{"compound": "clean Cu(111)", "system": "RuO4 adsorbed on a full inhibitor layer of hexafluoroacetylacetone (enol) (bound by Hhfac → C5HO2F6* + ½ H2; 2.7 per nm²), less one molecule per cell,, slab cell with a surface area of 1.48 nm²", "method": "transition-state theory on optB88-vdW//r²SCAN+rVV10", "remark": "not checked against measurements; with estimated vibrations", "kB T² d ln k_des/dT for molecular desorption at 250 °C [eV]": 2.81, "log10(k_des/s⁻¹) for molecular desorption at 150 °C": -16.4, "log10(k_des/s⁻¹) for molecular desorption at 250 °C": -10.0, "log10(k_des/s⁻¹) for molecular desorption at 350 °C": -5.7}
{"compound": "surface reaction SiBr₃(a) → SiBr₂(a) + Br(a) on the Si termination of TiSi(210) (unit cell axes b < c < a)", "method": "r²SCAN+rVV10//rev-vdW-DF2", "remark": "the same calculation in rev-vdW-DF2 missed its lab check", "energy barrier for the surface reaction from the adsorbed initial state [eV]": 0.11}
{"compound": "the transition state of the gas-phase reaction Ru(C2H5)Cp(CO)2 + Si(NH2)4 → Ru(NHSi(NH2)3)(C2H5)(CO)2 + CpH", "system": "singlet path; second reactant: a molecular model of an amino group; surface modeled: silicon nitride", "method": "ωB97X-D3(BJ)", "remark": "another of the model's groups binds in the highest saddle, which may lie too low", "distance between the Ru and C atoms of the bond being broken [Å]": 2.65, "breaking-bond Ru-C MBO": 0.50, "distance between the H and N atoms of the bond being broken [Å]": 1.44, "breaking-bond H-N MBO": 0.28, "interatomic distance R(Ru-N) of the incipient bond [Å]": 2.12, "Mayer's bond order for the nascent ruthenium-nitrogen bond": 0.48}
{"compound": "c-Si", "system": "Se–vacancy pair (Se_Si–V_Si), charge -1, spin 1/2, about Cs symmetry, nucleus: Si with 3 Si at 2.36 to 2.43 Å, with the most spin, mean of 2 alike", "method": "HSE", "remark": "sensitive to the k-mesh", "spin density integrated over the atom's Voronoi cell [electrons]": 0.245, "PAW-sphere s spin population of the atom [electrons]": 0.054, "l = 1 component of the spin population in the atom's PAW sphere [electrons]": 0.068}
{"compound": "3C-SiC", "space_group": "F4̄3m, cubic", "system": "Ni-on-Si substitution (Ni_Si), charge state -1, 3 unpaired electrons, free-carrier scattering neglected, defect concentration 1 × 10²⁰ cm⁻³", "method": "r²SCAN + T-matrix and Boltzmann transport", "remark": "this method missed its lab check on dopants that give free carriers; the defect's scattering is probably a little low; leaves out scattering by the defect's spin or reorientation; may not be converged in the phonon mesh", "suppression of the phonon thermal conductivity at 300 K [%]": 49, "extra thermal resistivity at T = 300 K [m K/kW]": 1.9}
{"compound": "a shorted capacitor of polar (Pca21) ZrO2 (001) between Mo(110) electrodes", "system": "4 cation planes thick, bcc Mo strained to fit the film, abrupt single-domain model, polarization counted from cubic fluorite, polarity named as it started, at the interface that the polarization points away from", "method": "r²SCAN+rVV10", "remark": "not checked against measurements; the film didn't stay uniform, so its phase and any polarization are only the starting ones; the film reconstructed here", "out-of-plane separation Δz between the film's outermost cations and the electrode's terminating plane [Å]": 2.77, "interface-plane rumpling on the electrode side [Å]": 0.30, "area-normalized Bader charge of the adjacent half-electrode [e/nm²]": 2.98, "Bader atomic charge averaged over the film's outermost O atoms [e]": -1.25, "maximum vertical offset Δz of the film's O from its outermost cations (positive toward the electrode) [Å]": 1.54}
{"compound": "cadmium-doped InP (F-43m) with a dopant concentration of 7.3×10²⁰ atoms/cm³ (3.7% of the indium replaced)", "system": "ordered doping with neutral centers, lattice parameters constrained to undoped r2SCAN+rVV10 values, excluding spin-orbit coupling", "method": "TASK on r²SCAN geometries", "remark": "not checked against measurements", "ratio of doped to pristine band group velocity at the Fermi level, with supercell folding corrected for": 0.98, "unfolded spectral weight at the Fermi level [%]": 92, "Cd contribution to the band at the Fermi level [%]": 3.6, "Fermi-surface band character from the original atom on the dopant site, before substitution [%]": 0.9}
{"compound": "two-atom system of uncharged He and Pt in free space", "system": "state: lowest found, energy reference: free atoms", "method": "scalar-relativistic PBE0", "remark": "not checked against measurements; lacks spin-orbit coupling, which matters here", "energy relative to the separated atoms at R = 2 Å [eV]": 0.306, "energy relative to the separated atoms at R = 2.2 Å [eV]": 0.175, "energy relative to the separated atoms at R = 2.4 Å [eV]": 0.101, "energy relative to the separated atoms at R = 2.6 Å [eV]": 0.056}